| compound | symmetry | system | theory | remark | result |
|---|---|---|---|---|---|
| (001)-oriented perovskite SrIrO₃ surface | - | 11.0 Å film | GGA-PBEsol | - | surface energy γ 1.09 J/m2 |
| CdI2-type NiO₂ | - | substitutional B impurity at the O site (BO), 1 in 18 | PBEsol+SOC | - | total magnetization of the cell 0.995 μB; largest local magnetic moment (spin contribution) 0.317 μB; largest single-atom μ_orb (magnitude) 0.158 μB |
| Zn₂TaNb₃N₈ | R3̄m | - | MACE-MPA-0 (machine-learned potential) | - | mean atomic volume 12.1 A^3/atom |
| (112̄0)-oriented Mn₂AuN surface | R3̄m | 7.2 Å film | HSE06 hybrid DFT | - | net magnetic moment μ 1.83 μ_B/atom |
| ScTaS₄ | P2/m | two-dimensional (2D) nanosheet, 3 layers | sX-LDA | doubtful: this k-mesh is coarse for a metal | valence band maximum below the vacuum level 6.64 eV |
| Ba₃Mg₆Pt₃Ag₂Au | Fmm2 | - | MACE-MPA-0 (machine-learned potential) | - | mean atomic volume 24.9 A^3/atom |
| CaRuSn | P4/nmm | (100) surface, 9.0 Å film | HSE06 hybrid DFT | - | electronic density of states near the Fermi level (within about 0.2 eV) 0.292 states/eV per atom |
| PdAg2 | Pnma | neutral Ag vacancy (site 2 of 2), 36-atom cell | SOGGA | - | electronic density of states near the Fermi level (within about 0.4 eV) 0.402 states/eV per atom |